DFT results

Crystal & Symmetry & Case & Theory & Remark & Surface energy γ [J m⁻²] \\
\hline
Ag$_4$Al$_3$ (100) surface & Immm & 6.1 Å film & HSE03 & doubtful: it includes the strain energy of another functional's geometry & 0.97 \\